Computed values

Within r²SCAN, Sc3AgZn2 [P-3m1] is found to have a D(E) averaged from about 0.2 eV below to about 0.2 eV above EF of 0.734 states/eV per atom.